First-principles data

formula, symmetry, system, functional, remark, surface energy per unit area [J/m^2]
hexagonal zirconium titanium niobium nitride Zr₂TiNbN₄, "P6̄m2, no. 187", "(112̄0) facet, 6.1 Å film", BEEF-vdW, doubtful: it includes the strain energy of another functional's geometry, 2.34